gas-phase protolysis Sc(acac)3 + HI → Sc(acac)2I + Hacac, Hacac: acetylacetone (enol), acac: acetylacetonate by ωB97X-D3(BJ) -> reaction entropy at 298 K and 1 bar 37.9 J/(mol K), zero-point contribution to the reaction enthalpy 15.8 kJ/mol
amorphous phase of In-Ga-Zn-O with 3:2:1 cation stoichiometry, interstitial H (charge +1) by r²SCAN (remark: not checked against measurements; a learned potential made the glass; without the cell's charged background, about 0.2 eV higher per unit of positive charge; with the core hole its sign may differ; some sites include a lasting rearrangement of the glass) -> initial-state O 1s binding-energy shift (averaged over the O other than a hydroxyl's within 4 Å of the defect, relative to the same atoms without it, mean over 32 sites) 0.11 eV, initial-state O 1s binding-energy shift (averaged over the O other than a hydroxyl's within 4 Å of the defect, relative to the same atoms without it, lowest of 32 sites) -0.10 eV, initial-state O 1s binding-energy shift (averaged over the O other than a hydroxyl's within 4 Å of the defect, relative to the same atoms without it, highest of 32 sites) 0.19 eV
F_O defect in a-In-Ga-Zn-O with a cation ratio of In:Ga:Zn = 2:1:2, oxygen position formerly bound to one gallium (1.90 Å) and two indium atoms (2.04, 2.11 Å) by DD-PBE0 (remark: a learned potential made the glass; not checked against measurements; one site in one model; one of its charges may have a lower form) -> transition level below conduction band (+1/-1) -0.57 eV
H-Ge(100) surface (2×1, 1 H on each dimer atom), etch step (*Ge)2(*GeH)Ge(OH) + H2O(g) + NH3(g) → (*Ge)(*GeH)Ge(OH)2 + *GeH + NH3(g) (H2O breaking the Ge-Ge back bond, with NH3 as the proton's relay), A_cell = 1.28 nm² by HSE06-D3(BJ)//r2SCAN+rVV10 with a ωB97M-V cluster correction (remark: r2SCAN+rVV10 missed its lab check on barriers; a barrierless path may exist) -> activation barrier (from the adsorbed state) 1.99 eV, transition-state energy (relative to the separated reactants) 1.02 eV, reverse barrier (from the adsorbed products) 0.99 eV
ZrC [Fm-3m], F trapped at a vacancy of C, F next to 6 Zr by PBEsol on rescaled r2SCAN geometries (remark: not checked against measurements) -> binding energy of interstitial F to the vacancy (positive if they attract, without zero-point energy) 3.90 eV, binding energy of interstitial F to the vacancy (positive if they attract, with zero-point energy from r2SCAN) 3.91 eV
Mo_Mg-doped MgZnO2 (Pmc2_1, 3.12% of Mg sites, 6.6×10^20 cm^-3), ordered alloy, periodic array of neutral dopants, at the undoped r2SCAN lattice, site symmetry 1, no spin-orbit coupling by TASK on r2SCAN geometries (remark: not checked against measurements; another form is close in energy, and other methods may prefer it; dopant states pin the Fermi level, so the carrier count is an estimate) -> spectral weight kept by the unfolded band (conduction band, at the level that 0.5 electrons per dopant would reach) 81 %, share of the band on Mo (conduction band, at the level that 0.5 electrons per dopant would reach) 12 %, share of the band on the replaced atom before doping (conduction band, at the level that 0.5 electrons per dopant would reach) 0.3 %
B4 ZnO, interstitial Br diffusion, path: the lowest for long-range travel, charge -1 by r²SCAN (remark: a rival form or path lies close; not checked against measurements) -> migration volume (positive if pressure raises the barrier) -5.5 Å³, slope of the migration barrier with tensile biaxial strain in the (001) plane -30 meV/%, slope of the migration barrier with tensile strain under uniaxial stress along [100] (minimum over orientations) -25 meV/%, slope of the migration barrier with tensile strain under uniaxial stress along [100] (maximum over orientations) 25 meV/%
ZrSi2 [Cmcm, #63], unsupported 2.48-nm-thick nanosheet with (010) faces, made, slab of 16 atomic planes cleaved to leave Si 2.14 Å above the underlying Zr plane on each face, conduction along [100] at 300 K by PBEsol + non-self-consistent spin-orbit coupling on rescaled r2SCAN geometries (remark: not checked against measurements) -> ballistic conductance per width (Fermi level shifted by -0.2 eV) 14.2 G₀/nm, ballistic conductance per width (Fermi level shifted by -0.1 eV) 13.4 G₀/nm, ballistic conductance per width (Fermi level shifted by +0.1 eV) 11.9 G₀/nm, ballistic conductance per width (Fermi level shifted by +0.2 eV) 12.5 G₀/nm
amorphous oxide of In and Ga in the atomic ratio 1:5, O atom (bonded to 1 In and 2 Ga; 2.54 Å from the defect) at interstitial H (charge -1; as a hydroxyl; nearest metals Ga at 2.5 Å, Ga at 2.5 Å, Ga at 2.6 Å, Ga at 2.6 Å and Ga at 3.0 Å) by r²SCAN (remark: not checked against measurements; a learned potential made the glass; metals trap two of the electrons, and in HSE06 such forms are almost never as stable as charge +1; without the cell's charged background, about 0.2 eV higher per unit of positive charge; with the core hole its sign may differ) -> initial-state O 1s binding-energy shift (relative to its element's mean in the defect-free film) -0.07 eV, initial-state O 1s binding-energy shift (relative to the same atom without the defect) -0.35 eV
subsurface interstitial F under the Ni/Si-terminated NiSi(010) surface, axes b < a < c, the most weakly bound atom of an adsorbed layer of 5.2 F atoms/nm² (3 per cell), with the others left on the surface, most stable site up to 2.15 Å deep by rev-vdW-DF2 (remark: this method missed its lab check on pure metals; a host atom moved far off its site; metastable, as a structure with a displaced host atom lies lower) -> energy relative to F on the surface 3.76 eV
clean (010) surface of β-Ga2O3, As atom (in AsH2; bonded to 2 H, and to 2 Ga of the surface) of reacted AsH3 (split into AsH2 (on Ga) and H (on O)), adsorbed at a surface density of 0.73 × 10¹⁴ per cm² by PBEsol ΔSCF on r2SCAN+rVV10 geometries (remark: its lab check passed, but had no case like this; the surface is metastable, as it has a lower form; its calibration, in a metal, may not carry over; other products may be lower) -> core-level As 3d5/2 binding energy (from the vacuum level of the adsorbate-free surface, calibrated to one measured line) 48.28 eV
loss of one H from SiH3OC(CH3)(CHC(CH3)(O))* to form SiH2OC(CH3)(CHC(CH3)(O))* and H* on iridium (100) by harmonic transition-state theory on r2SCAN+rVV10//rev-vdW-DF2 (remark: the same calculation in rev-vdW-DF2 missed its lab check on barriers; it probably has a faster way to split; the saddle is mainly another motion than the bond's breaking) -> log10 of the backward rate constant in s⁻¹ (300 °C, per site at unit coverages) -8.1, log10 of the reaction probability per collision from the gas (300 °C) 0.0
adsorbate-free AlN(11-20), reaction CBr4(g) → CBr3* + Br* (dissociative adsorption; CBr3 goes to the N atom and Br to the Al atom) at two bonded surface atoms (bare Al and bare N), A_cell = 1.07 nm² by r2SCAN+rVV10 (remark: its k-points omit Γ, so the gap may be too wide) -> calculated gap of the thin slab with its surface states (before the step) 4.03 eV, calculated gap of the thin slab with its surface states (after the step, with any gaseous product gone) 1.21 eV
Si-terminated PtSi(011) (axes b < a < c) with 10.1 Si per nm² preadsorbed plus adsorbed atomic F, slab cell with a surface area of 1.58 nm² by RPBE//rev-vdW-DF2 (remark: the same calculation in rev-vdW-DF2 missed its lab check on clean surfaces) -> adsorption energy (negative if bound) -5.18 eV, change in adsorption energy from the clean surface (positive if weaker) 0.12 eV
β-phase Si3N4 (0001) surface with areal densities of 6.0 NH2/nm² and 6.0 NH/nm², band of the antisymmetric N-H stretch of weakly hydrogen-bonded NH2 bonded to Si (one mode per cell) at the reacting site after the step N-H* + RuCp2 → N-Ru(C5H5)* + CpH, 1.5 nm² per periodic cell by HSE06-D3(BJ) (remark: such values missed their lab check in r2SCAN+rVV10; the product may have lower forms) -> harmonic wavenumber 3648 cm-1
gaseous LaCl3(NH3), name: amminetrichlorolanthanum by binary-encounter-Bethe (BEB) theory on G0W0 levels//ωB97X-D3(BJ) (remark: not checked against measurements) -> peak total electron-impact ionization cross section 19.4 Å², electron energy at the peak of the ionization cross section 67 eV
ferroelectric Pca2_1 Hf0.5Zr0.5O2(001) film sandwiched between Ti-terminated TiN(111) electrodes under short-circuit conditions, 8 cation planes thick, ordered alloy, rock-salt TiN strained to fit the film, single domain, polarization counted from cubic fluorite, with Al in place of all the outermost cations and 1/2 O removed for each outermost cation at its top interface, polarized toward the top interface by TASK on r2SCAN+rVV10 geometries (remark: not checked against measurements; an interface reacted) -> out-of-plane electric field in the film (negative if it opposes the polarization) -2.6 MV/cm
amorphous oxide of In and Ga in the atomic ratio 2:1, O atom (neighbours Ga at 1.84 Å (which has 4 O), In at 2.19 Å (5 O), In at 2.44 Å (5 O), In at 2.44 Å (6 O); 2.33 Å from the defect) at an O vacancy (charge 0; the missing O was bonded to 2 In and 2 Ga; nearest metals Ga at 1.6 Å, In at 2.1 Å, Ga at 2.2 Å, In at 2.4 Å and Ga at 3.4 Å) by LAK with a full core hole on r2SCAN geometries (remark: such values missed their lab check; a learned potential made the glass; the structure isn't a minimum in HSE06) -> shift of the onset of the O K-edge absorption (relative to the same atom without the defect) -0.31 eV, shift of the centroid of the O K-edge absorption (relative to the same atom without the defect) -0.17 eV
Cu2O [Pn-3m, #224], Cl_O defect, overall spin moment 1 μB when the defect charge is 0, 0 μB when it is -1, metastable arrangement when it is 0 by r²SCAN (remark: it has rearranged away from the named sites; one charge is never the lowest (negative U); this method missed its lab check) -> transition level above valence band (0/-1) 0.31 eV, transition level below conduction band (0/-1) 0.48 eV
first Si-N cleavage intermediate (silicon nitride cluster model Si(NH2)3-NH2, etching species HF2⁻, aqueous), 2 further explicit waters, etchant at 1 mol/L, associative path; at this point: adduct by ωB97M-V/SMD//B3LYP-D4 -> Si-N Wiberg bond order (bond to the leaving group) 0.70, intrinsic atomic orbital charge on the central Si 1.76 e, intrinsic atomic orbital charge on the leaving N -1.02 e, Si-F Wiberg bond order (new bond) 0.47
hydroxylated bixbyite In2O3(111) with 3.4 bridging OH/nm², reaction OH* + HCOOH → O2CH* + H2O (surface group's replacement), in-plane supercell area 1.78 nm² by r2SCAN+rVV10 (remark: not checked against measurements; the product isn't quite the equation's) -> reaction energy (from the separated reactants to the separated products) -0.88 eV, reaction energy (from the separated reactants to the adsorbed products, before desorption) -1.63 eV, desorption energy of the gaseous product 0.75 eV
gas-phase ion-pair formation e⁻ + Nb(O)HEt2 → Nb(O)Et2⁺ + H⁻ + e⁻ by r2SCAN-D4//ωB97X-D3(BJ) (remark: not checked against measurements) -> thermochemical threshold energy at 0 K 8.66 eV
(101) surface of α-cristobalite SiO2 with 4.9 Q³ silanols/nm², band of the bend of OH bonded to Ga and Si (one mode per cell) at the reacting site after the step Ga-O-H* + HfCl4 → Ga-O-HfCl3* + HCl (earlier: GaMe3 binds at O-H and loses Me as CH4, then H2O replaces the grafted group's Me with OH, releasing CH4 (twice)), 1.6 nm² per periodic cell by r2SCAN+rVV10 (remark: such values missed their lab check in r2SCAN+rVV10; the product may have lower forms) -> harmonic wavenumber 1030 cm-1
AlV2C [P63/mmc, #194], Fe_C defect by PBEsol on r2SCAN geometries (remark: not checked against measurements) -> solution energy (against bulk Fe and diamond) 4.53 eV